| compound | space group | case | method | result | experiment |
|---|---|---|---|---|---|
| L12 Fe₃Pt | - | - | HISS | density of states within about 0.4 eV of the Fermi level 0.634 states/eV per atom; spin polarisation near the Fermi level -72.24 %; largest spin moment on one atom 3.343 μB | ordered moment = 2.7 μB (ordered fcc, for Fe) |
| Y₃Sc₂ | R3̄m, rhombohedral | V_Y[0] defect (next to 3 Sc and 9 Y), 35-atom cell | DFT-PBEsol | density of states within about 0.4 eV of the Fermi level 1.623 states/eV per atom | - |
| YRh₇ | Fm3̄m, cubic | Cu_Rh defect (next to 12 Rh), 1 in 28 | DFT-r2SCAN | density of states within about 0.4 eV of the Fermi level 0.983 states/eV per atom | - |
| AuCu₄Sn | F4̄3m, cubic | V_Sn[0] defect, 24-atom cell | r2SCAN+D3(BJ) | density of states within about 0.4 eV of the Fermi level 0.341 states/eV per atom | - |
| Ba2CaAu | P4mm | Zr substituting for Ba (9-fold site), 1 in 16 | r2SCAN+SOC | density of states within about 0.4 eV of the Fermi level 0.976 states/eV per atom | - |
| Mg₈LaAg₄ | I4/mmm, tetragonal | Pb_Ag defect, 12.5% Pb | MS-B86bl | density of states within about 0.4 eV of the Fermi level 0.460 states/eV per atom | - |
| ZrRhPdAu | Pmmm, orthorhombic | - | SG4 | density of states within about 0.4 eV of the Fermi level 0.344 states/eV per atom | - |
| PdCrO4 | I41md | V substituting for Cr, 1 in 4 | DFT-PBEsol | density of states within about 0.4 eV of the Fermi level 0.436 states/eV per atom; spin polarisation near the Fermi level 42.70 %; net spin moment of the cell 6.612 μB; largest spin moment on one atom 1.676 μB | - |